- wurtzite MgTe, -0.75% biaxial strain in the (0001) plane: optB88-vdW hole eff. mass (directional harmonic avg.) 0.498 m_e, E(ε) − E(0) 0.862 meV/atom, mean biaxial stress (tension positive) -0.492 GPa